Calculated properties

Q: What does r²SCAN give for Mg2Pd (Fd-3m) (r2SCAN structure)?
A: The mean Fermi velocity is 6.52 ×10⁵ m/s.